DFT results

| Compound | Symmetry | Case | Theory | Remark | Surface energy [J/m2] |
|---|---|---|---|---|---|
| iron(II) diphosphate | C2/m | (010) surface plane, slab thickness = 8.0 Å | GGA-PBEsol | doubtful: the cells may differ in a second way, such as a distortion that only some of them made, so their differences needn't come from the stated change | 0.32 |